- amorphous InGaZnO4 with a low mass density of 5.24 g cm⁻³, O atom (neighbours Zn at 1.85 Å (which has 3 O), Ga at 1.90 Å (5 O), Ga at 1.95 Å (4 O); 3.53 Å from the defect) at an O vacancy (charge 0; the missing O was bonded to 1 In, 1 Ga and 1 Zn; nearest metals Ga at 1.5 Å, In at 1.9 Å, Zn at 3.0 Å, Zn at 3.4 Å and Zn at 3.7 Å): r²SCAN with a full core hole (remark: such values missed their lab check; a learned potential made the glass) O K-edge XAS onset shift vs. the same atom in the defect-free structure -0.14 eV, centre-of-gravity shift of the O K-edge absorption spectrum with respect to the same atom in the defect-free cell 0.23 eV
- single W adatom on free-standing pristine graphene, where it lands: r²SCAN+rVV10 (remark: this method missed its lab check) absolute out-of-plane displacement from the sheet mid-plane 2.35 Å
- dysprosium(III) oxide (Dy2O3) (space group Ia-3), Si dopant on an O site: HSE (remark: the host's gap may be too narrow; 4f levels left out) (4+/3+) CTL above the VBM 3.19 eV, (4+/3+) CTL below the CBM 2.28 eV, (0/2-) CTL above the VBM 4.82 eV, (0/2-) CTL below the CBM 0.65 eV
- hydroxylated (101) surface of α-cristobalite SiO2, 4.9 OH nm⁻², all single silanols, reaction Si-O-H* + HfCl4 → Si-O-HfCl3* + HCl (next cycle's ligand exchange; following O-H* + SiCl4 → O-SiCl3* + HCl and then O-SiCl3* + H2O → O-SiCl2(OH)* + HCl and then O-SiCl2(OH)* + H2O → O-SiCl(OH)2* + HCl and then O-SiCl(OH)2* + H2O → O-Si(OH)3* + HCl; the grafted Si is bonded to one O of the surface), 1.63 nm² cell: HSE06-D3(BJ)//r²SCAN+rVV10 (remark: r2SCAN+rVV10 missed its lab check on barriers) Ea (relative to the adsorbed state) 0.93 eV, transition state energy with respect to the isolated reactants -0.60 eV, reverse activation energy from the adsorbed products 0.34 eV, overall reaction barrier, maximum energy rise from any state to a subsequent state, including product desorption 0.93 eV
- reaction 1/2 [RhCl(PF3)2]2(g) + 3/2 Al(C2H5)3(g) → RhAl(s) + 1/2 Al(C2H5)Cl2(g) + 2 PF3(g) + 2 C2H4(g) + 2 C2H6(g): r²SCAN+rVV10//rev-vdW-DF2 (remark: this method missed its lab check, putting depositions too far uphill) ZPE-uncorrected reaction energy (electronic energies only) -1.50 eV, Gibbs reaction energy at 200 °C, all gases at 1 bar each -4.69 eV, Gibbs reaction energy at 300 °C, all gases at 1 bar each -5.30 eV, Gibbs reaction energy at 400 °C, all gases at 1 bar each -5.89 eV
- MoO2Cl2(ad) → MoO2Cl(ad) + Cl(ad) on β-Mo2N(001) (Mo/N-terminated): harmonic transition-state theory on rev-vdW-DF2 (remark: this method missed its lab check on barriers; it probably has a faster way to split) lg(k_fwd/s⁻¹) at 200 °C 9.1, lg(k_fwd/s⁻¹) at 300 °C 9.8, lg(k_fwd/s⁻¹) at 400 °C 10.3, lg(k_rev/s⁻¹) at 300 °C, site-normalised, unit coverages 11.9, log10 of the reactive sticking probability at 300 °C 0.0
- monoclinic hafnium dioxide (space group P21/c), Tc dopant on a Hf site, net spin 1 μB at charge -4 and 0 μB at charge -5: r²SCAN (remark: one charge is never the lowest (negative U); an unsure charge correction; such barriers missed their lab check, and real ones can be far lower) Eb,n (classical, CC diagram, q = -4 before capture) 0.04 eV, Marcus activation energy for electron capture by the defect in charge state -4 0.04 eV
- monoclinic ZrO2 (space group P21/c), Al on Zr's site next to a vacancy of O, charge +1, on the O site with 3 Zr at 2.05 to 2.16 Å: r²SCAN O Bader charge (one atom, 1.8 Å from the defect center) -1.41 e, O Bader charge (one atom, 2.0 Å from the defect center) -1.41 e, O Bader charge (one atom, 2.2 Å from the defect center) -1.34 e, O Bader charge (one atom, 2.4 Å from the defect center) -1.44 e, O Bader charge (one atom, 2.5 Å from the defect center) -1.44 e, O Bader charge (one atom, 3.1 Å from the defect center) -1.45 e
- tungstenite (tungsten(IV) sulfide) (space group P63/mmc), C dopant on a S site, 2H polytype, at the measured lattice, charge 0, atom: W with 1 C at 2.02 Å and 5 S at 2.41 to 2.44 Å, 2.0 Å from the defect: PBEsol ΔSCF on r²SCAN geometries (remark: such values missed their lab check, which had only other elements) W 4f core-level shift relative to the perfect crystal -0.20 eV
- amorphous 1:1:2 indium-gallium-zinc oxide, Zn atom (bonded to 5 O; 2.59 Å from the defect) at interstitial H (charge +1; as a hydroxyl; nearest metals Ga at 2.4 Å, Zn at 2.6 Å, Zn at 2.8 Å, Ga at 2.8 Å and In at 3.0 Å): r²SCAN (remark: such values missed their lab check; a learned potential made the glass) ⁶⁷Zn quadrupolar coupling constant C_Q -20.3 MHz, EFG asymmetry parameter η 0.76
- ScAl (space group Pm-3m), F bound to the Sc vacancy: r²SCAN+rVV10 on rescaled r²SCAN geometries (remark: not checked against measurements) log10 of the vacancy concentration per host atom required to trap 50% of the F at 100 °C -5.3, log10 of the vacancy concentration per host atom required to trap 50% of the F at 400 °C -3.3, log10 of the vacancy concentration per host atom required to trap 50% of the F at 800 °C -2.3
- SiH2–NiSi(010) adsorption system (nickel/silicon surface termination, Miller indices in the b < a < c setting): rev-vdW-DF2 (remark: this method missed its lab check) formation energy (reference species: SiH4(g), H2(g)) -1.14 eV
- NbGa3 (space group I4/mmm), r2SCAN structure: r²SCAN + SOC + Boltzmann transport with a constant mean free path (remark: the same calculation in r2SCAN missed its lab check) low-field Hall coefficient R0 for H ∥ a at T = 295 K -21.3 ×10⁻¹⁰ m³/C, weak-field ordinary Hall constant at 295 K for a c-axis field (positive if hole-like) 39.4 ×10⁻¹⁰ m³/C, ordinary Hall effect (OHE) coefficient averaged over orientations at 295 K (weak field, negative for electrons) -1.08 ×10⁻¹⁰ m³/C
- aqueous conversion of [BiCl2(OH)(H2O)2] (distorted square pyramidal, singlet) to [BiCl2(OH)] (trigonal pyramidal, singlet), balanced by liquid water: PBE0-D3(BJ)/SMD//B3LYP-D4 with no outer waters (remark: not checked against measurements) ΔG° at 25 °C -4.9 kJ mol⁻¹
- isolated N2 molecule on unsupported graphene with a V6 pore (one hexagon removed) lined by 6 O atoms in place of C: RPBE-D3(0) on r²SCAN+rVV10 geometries (remark: r2SCAN+rVV10 missed its lab check on the few such cases measured) energy of physisorption (negative if energetically favourable) -0.128 eV
- gas-phase reaction S(NEtMe)2 → S(NEtMe) + NEtMe: PBE0-D3(BJ) length of the S-N bond to the dissociating ligand before dissociation 1.676 Å, total Wiberg-Mayer bond order to the leaving ligand 0.96, reciprocal of the compliance constant of the bond that breaks 327 N/m, Bader fragment charge of the leaving ligand before dissociation -0.45 e, vertical bond dissociation energy, electronic energy only 216 kJ mol⁻¹
- hexagonal lanthanum(III) oxide, Mn dopant on a La site, in its lowest form at each charge: HSE (remark: not checked against measurements) relaxation volume at charge +2, Fermi level at the top of the valence band 5.1 Å^3, relaxation volume at charge +2, Fermi level at the bottom of the conduction band 6.8 Å^3
- O_S in a puckered GeS single layer without substrate: rev-vdW-DF2 equilibrium charge state at midgap 0.00 e
- the reactant complex of the gas-phase protolysis Ni(tmeda)Cl2 + N2H4 → Ni(NH2NH)(tmeda)Cl + HCl, triplet; tmeda: tetramethylethylenediamine: PW6B95-D3(BJ)//ωB97X-D3(BJ) (ωB97X-V for some structures) (remark: not checked against measurements) relative enthalpy ΔH at 298 K (isolated reactants taken as zero) -83.9 kJ mol⁻¹
- free-standing (-111) slab of monoclinic (P21/c) Hf0.5Zr0.5O2 with 3 cation layers, Hf and Zr in alternate planes, bare: one-shot HSE06 on r²SCAN+rVV10 orbitals and geometries (remark: this method missed its lab check; the k-mesh can miss a band edge) ionisation potential from the bulk valence band maximum averaged over the two faces 7.94 eV
- gaseous SiHFCl2, name: dichlorofluorosilane: r²SCAN-D4//ωB97X-D3(BJ) AIE 11.31 eV
- platinum dialuminide (PtAl2) (space group Fm-3m), (311) surface plane, outer planes as cut: Al/Al/Pt/Al at depths of 0.0/0.9/1.3/1.8 Å: rev-vdW-DF2 (remark: not checked against measurements) specific surface energy (at mid-range chemical potentials) 1.56 J/m2, specific surface energy (Al-poor limit) 1.66 J/m2, specific surface energy (Al-rich limit) 1.46 J/m2
- gaseous BF3(OH2), name: aquatrifluoroboron: B2GP-PLYP-D3(BJ)//ωB97X-D3(BJ) (remark: not checked against measurements; not a one-electron transition, so may not be a spectrum's first strong band) anion VDE (anion is a weakly bound complex of fragments) 6.16 eV
- amorphous 5:1:6 indium-gallium-zinc oxide, In atom (neighbours O at 2.05, 2.12, 2.17, 2.17 and 2.20 Å; nearest metal Zn at 2.96 Å; 2.46 Å from the defect) at an O vacancy (charge +2; the missing O was bonded to 3 In; nearest metals In at 2.3 Å, In at 2.5 Å, In at 3.0 Å, In at 3.2 Å and In at 3.3 Å): r²SCAN (remark: not checked against measurements; a learned potential made the glass; includes a lasting rearrangement of the glass; without the cell's charged background, about 0.2 eV higher per unit of positive charge; with the core hole its sign may differ) initial-state contribution to the In 1s binding energy shift from the average over In atoms in the defect-free film 0.35 eV, In 1s BE shift (initial state only, same atom, defective minus pristine) 0.64 eV
- aqueous equilibrium [Au(H2O)2]⁺ + S2O3²⁻ ⇌ [Au(S2O3)(H2O)]⁻ + H2O, ligand, in any protonation state: thiosulfate: r²SCAN-D4/SMD//B3LYP-D4 with 12 explicit outer waters (remark: the same calculation in ωB97M-V/SMD missed its lab check; the method's mean absolute error on like measurements is 1.9 log units) log stability constant (log₁₀ K) at 25 °C 19.6
- gas-phase reaction [ZnCl(NH2)]2 → 2 ZnCl(NH2): a collision-limit estimate on r²SCAN-D4//PBE0-D3(BJ) (remark: not checked against measurements) upper bound on log10(k∞/s⁻¹) at 200 °C 1.3, upper bound on log10(k∞/s⁻¹) at 300 °C 4.4, upper bound on log10(k∞/s⁻¹) at 400 °C 6.7
- bare TiN(100), reaction Ru(dmbd)(CO)3 → Ru(dmbd)(CO)2* + CO* (Ru(dmbd)(CO)3 = tricarbonyl(2,3-dimethylbutadiene)ruthenium) at a full inhibitor layer of butanethiol (bound by BuSH → C4H9S* + ½ H2; 5.6 per nm²), less one molecule per cell,, 1.78 nm² cell: r²SCAN+rVV10 (remark: not checked against measurements; a spectator ligand has slipped on or left its metal; from a constrained structure, not a true saddle; its electronic state is in doubt; other bonds change too; the inhibitors move aside, over an unknown barrier; the reference layer relaxed to a lower form) activation energy Ea referenced to the adsorbed state 2.72 eV
- the gas-phase dissociative electron attachment e⁻ + Hdmamp → (CH3)2NCH2C(CH3)2⁻ + OH, parent molecule: 1-dimethylamino-2-methyl-2-propanol: ωB97M-V//ωB97X-D3(BJ) (remark: not checked against measurements) thermochemical onset at 0 K 3.93 eV
- otherwise H-covered Si(110), reaction NH3(g) → NH2* + H* (dissociative adsorption) at two bonded surface atoms (bare Si and bare Si), 1.25 nm² cell: HSE06-D3(BJ)//r²SCAN+rVV10 with a ωB97M-V cluster correction (remark: not checked against measurements) E_ads before reaction (negative = bound) -1.60 eV, reaction energy with the separated reactants as the zero of energy, to the product -2.51 eV
- metallic rhodium (Rh) (space group Fm-3m), freestanding 1.06-nm-diameter nanowire oriented along the [111] direction, 42 atoms per repeat, 300 K, current along the wire, by projection on atomic spheres: r²SCAN (remark: magnetic here, unlike the bulk, perhaps spuriously; functionals differ widely on its moments; the k-mesh may miscount a channel) proportion of the total ballistic conductance G_bal on atoms with reduced coordination 74.0 %
- Sc-doped tetragonal (P42/nmc) Hf0.5Zr0.5O2 with Sc on 6.25% of cation sites and compensating vacancies on 1.56% of O sites, clamped to the polar phase's (111) plane at +2% biaxial strain, in its own lowest orientation, one quasi-random Hf15Zr15Sc2O63 cell: r²SCAN+rVV10 (remark: not checked against measurements; the tetragonal cell is distorted, and is tetragonal only on average) shortest pseudocubic lattice parameter 5.087 Å, bpc (apc ≤ bpc ≤ cpc) 5.104 Å, longest edge of the pseudocubic cell 5.205 Å
- the aqueous cleavage of the Si-Ge bond of SiH(GeH3)(SiH3)-GeH3 (a cluster model of SiGe) by HF2⁻, 3 further explicit waters, etchant at 1 mol/L, associative path: r²SCAN-D4/SMD//B3LYP-D4 (remark: this method missed its lab check; no saddle was found, so a constrained structure stands in for it) ΔG of TS2 vs. separated reactants (Si–Ge cleavage, 25 °C) 93.7 kJ mol⁻¹